| Formula | Symmetry | Case | Method | Remark | Result | experimental value |
|---|---|---|---|---|---|---|
| bcc iron | Im-3m | (111) plane strained biaxially by +1.5% | WC | - | density of states N(E) averaged over approximately EF ± 0.2 eV 0.941 states/eV per atom; mean magnitude of the group velocity on the Fermi surface 4.164 10⁵ m/s; spin polarisation near the Fermi level 44.55 %; largest on-site spin moment 2.115 μB | unstrained Fe (bcc, Im-3m): ordered moment = 2.2 μB (for Fe, 0 K, neutron diffraction) |
| InS | Fm-3m | - | PBEsol+SOC | - | density of states N(E) averaged over approximately EF ± 0.2 eV 0.485 states/eV per atom | - |
| ordered Si0.5Ge0.25Sn0.25 | P3m1 | - | DFT-r2SCAN | - | density of states N(E) averaged over approximately EF ± 0.2 eV 0.065 states/eV per atom | - |
| ReTiS2Se2 | P-6m2 | - | DFT-r2SCAN | - | density of states N(E) averaged over approximately EF ± 0.2 eV 0.505 states/eV per atom | - |
| CuTi | P3m1 | - | AM05 | - | density of states N(E) averaged over approximately EF ± 0.2 eV 0.937 states/eV per atom | - |
| SbGaSe2Te | Cm | - | DFT-r2SCAN | - | density of states N(E) averaged over approximately EF ± 0.2 eV 0.122 states/eV per atom | - |
| ordered Sn1.5Si0.5Pb3 | R3m | - | rSCAN | - | density of states N(E) averaged over approximately EF ± 0.2 eV 0.219 states/eV per atom | - |
| TiS2 | P-3m1 | +1.2% biaxial strain in the (0001) plane | PBE+D3(BJ) | doubtful | density of states N(E) averaged over approximately EF ± 0.2 eV 0.162 states/eV per atom | - |
| Hf3VCN3 | I4mm | - | DFT-PBEsol | doubtful | density of states N(E) averaged over approximately EF ± 0.2 eV 0.419 states/eV per atom | - |
| α-zirconium | P6_3/mmc | (10-10) plane strained biaxially by +1.5% | PW91+SOC | - | density of states N(E) averaged over approximately EF ± 0.2 eV 1.076 states/eV per atom | - |
| Co6Ti2Ta | C222 | - | DFT-r2SCAN | - | density of states N(E) averaged over approximately EF ± 0.2 eV 1.015 states/eV per atom; spin polarisation near the Fermi level -41.09 %; largest on-site spin moment 1.286 μB | - |
| SbNbTe4 | Cmmm | - | DFT-r2SCAN | - | density of states N(E) averaged over approximately EF ± 0.2 eV 0.382 states/eV per atom | - |
| ordered NiGa0.5Al0.5 | P4/mmm | - | DFT-PBE | - | density of states N(E) averaged over approximately EF ± 0.2 eV 0.425 states/eV per atom; mean magnitude of the group velocity on the Fermi surface 6.936 10⁵ m/s | - |
| NbTaN | Cm | (001) plane strained biaxially by -0.8% | DFT-PBEsol | - | density of states N(E) averaged over approximately EF ± 0.2 eV 0.365 states/eV per atom; total energy per atom referenced to zero strain 2.362 meV/atom; average in-plane stress (tensile positive) -3.782 GPa | - |
| W3Fe | R-3m | - | DFT-PBEsol | - | density of states N(E) averaged over approximately EF ± 0.2 eV 0.783 states/eV per atom; mean magnitude of the group velocity on the Fermi surface 4.550 10⁵ m/s; spin polarisation near the Fermi level 28.65 %; largest on-site spin moment 2.159 μB | - |
| CoNi2Ge6 | I4/mmm | - | DFT (LDA) | - | density of states N(E) averaged over approximately EF ± 0.2 eV 0.346 states/eV per atom | - |
| NbTiO4 | I-4m2 | biaxially strained by +1.6% in the (001) plane, cell otherwise fixed | PW91 | - | density of states N(E) averaged over approximately EF ± 0.2 eV 0.589 states/eV per atom; spin polarisation near the Fermi level 74.18 %; largest on-site spin moment 0.421 μB | - |
| barium monogermanide (BaGe) | Cmcm | -1% uniaxial strain parallel to [100] | DFT-PBE | - | density of states N(E) averaged over approximately EF ± 0.2 eV 0.345 states/eV per atom; mean magnitude of the group velocity on the Fermi surface 3.664 10⁵ m/s; total energy per atom referenced to zero strain 0.607 meV/atom; σ (uniaxial, tension positive) -0.508 GPa | - |
| tetragonal tungsten disilicide | - | - | DFT-PBEsol | - | density of states N(E) averaged over approximately EF ± 0.2 eV 0.089 states/eV per atom | - |
| ScBiFe2O6 | R3 | spins ferromagnetic | WC | - | density of states N(E) averaged over approximately EF ± 0.2 eV 0.478 states/eV per atom; spin polarisation near the Fermi level -99.46 %; largest on-site spin moment 3.277 μB | - |
| In2NAs | R3m | (0001) plane strained biaxially by -1% | DFT-PBE | - | density of states N(E) averaged over approximately EF ± 0.2 eV 0.199 states/eV per atom; mean magnitude of the group velocity on the Fermi surface 3.711 10⁵ m/s; total energy per atom referenced to zero strain 1.737 meV/atom; average in-plane stress (tensile positive) -1.267 GPa | - |
| ZrTi4N5 | R-3m | - | DFT-PBEsol | - | density of states N(E) averaged over approximately EF ± 0.2 eV 0.401 states/eV per atom | - |
| Si5CGe4 | R3m | -1% uniaxial strain parallel to [0001] | DFT-r2SCAN | - | density of states N(E) averaged over approximately EF ± 0.2 eV 0.052 states/eV per atom; total energy per atom referenced to zero strain 1.306 meV/atom; σ (uniaxial, tension positive) -2.131 GPa | - |
| MoZr3N4 | Cmmm | +1.5% [010] uniaxial strain, lateral dimensions fixed | DFT-r2SCAN | - | density of states N(E) averaged over approximately EF ± 0.2 eV 0.277 states/eV per atom | - |
| rutile ruthenium(IV) oxide | - | - | DFT-PBE | - | density of states N(E) averaged over approximately EF ± 0.2 eV 0.556 states/eV per atom | - |
| MoHfTi2C4 | C2/m | +2.4% [010] uniaxial strain, lateral dimensions fixed | DFT-r2SCAN | - | density of states N(E) averaged over approximately EF ± 0.2 eV 0.318 states/eV per atom; total energy per atom referenced to zero strain 9.840 meV/atom; σ (uniaxial, tension positive) 12.19 GPa | - |
| TiMo | Cmmm | +1% biaxial strain in the (001) plane, other dimensions held | AM05 | - | density of states N(E) averaged over approximately EF ± 0.2 eV 1.190 states/eV per atom; mean magnitude of the group velocity on the Fermi surface 4.459 10⁵ m/s; total energy per atom referenced to zero strain 4.162 meV/atom; average in-plane stress (tensile positive) 4.181 GPa | - |
| AgCu5Sn2 | Pm | - | MS2 | - | density of states N(E) averaged over approximately EF ± 0.2 eV 0.261 states/eV per atom | - |
| Ru2TaTi | P4/mmm | - | DFT-PBE | - | density of states N(E) averaged over approximately EF ± 0.2 eV 0.773 states/eV per atom; mean magnitude of the group velocity on the Fermi surface 3.170 10⁵ m/s | - |
| MoRu | P-6m2 | -0.8% biaxial strain in the (0001) plane | DFT-PBE | - | density of states N(E) averaged over approximately EF ± 0.2 eV 0.892 states/eV per atom; mean magnitude of the group velocity on the Fermi surface 5.122 10⁵ m/s; average in-plane stress (tensile positive) -4.645 GPa | - |
| Sc2AuAlGe2 | Pmm2 | - | DFT (LDA) | - | density of states N(E) averaged over approximately EF ± 0.2 eV 0.453 states/eV per atom | - |
| ordered ReS0.5Se1.5 | - | atomically thin sheet | PW91 | - | density of states N(E) averaged over approximately EF ± 0.2 eV 0.236 states/eV per atom | - |